DFT results

scheelite-type lutetium orthovanadate (I4_1/a, tetragonal), uniaxial [110] strain of +2%
functional: DFT-PBEsol
median photon energy of the optical transitions: 6.532 eV
strain energy: 2.055 meV per atom
uniaxial normal stress (compression negative): 3.054 GPa